- AgYP₂S₆ (space group P3̄1c, no. 163): HSE06+D3 average volume per atom 21.4 Å3/atom
- YB (space group R3̄m, no. 166): anisotropic Eliashberg theory in r2SCAN anisotropic Migdal–Eliashberg critical temperature Tc (r²SCAN, SOC-corrected where applicable) 6.6 K
- Ta₂MgSe₄ (space group Pnnm, no. 58), temperature: 300: Boltzmann equation in r2SCAN mean phonon thermal conductivity at 300 K calculated with the r2SCAN functional 8.5 W m-1 K-1, lowest principal lattice thermal conductivity at 300 K from the phonon Boltzmann equation with r2SCAN force constants 3.09 W m-1 K-1, ratio of maximum to minimum directional lattice thermal conductivity at 300 K from the Boltzmann transport equation with the r2SCAN functional 3.87, mean relative phonon linewidth at 300 K (BTE, r2SCAN) 0.77 %, fractional contribution of intermode tunnelling to κph at T = 300 K from the phonon Boltzmann equation in r2SCAN 1.58 %
- yttrium aluminum garnet (Y₃Al₅O₁₂), temperature: 600: Boltzmann equation in r2SCAN mean phonon thermal conductivity at 600 K calculated with the r2SCAN functional 5.1 W m-1 K-1, lowest principal lattice thermal conductivity at 600 K from the phonon Boltzmann equation with r2SCAN force constants 5.05 W m-1 K-1, ratio of maximum to minimum directional lattice thermal conductivity at 600 K from the Boltzmann transport equation with the r2SCAN functional 1.00, mean relative phonon linewidth at 600 K (BTE, r2SCAN) 2.80 %, fractional contribution of intermode tunnelling to κph at T = 600 K from the phonon Boltzmann equation in r2SCAN 28.00 %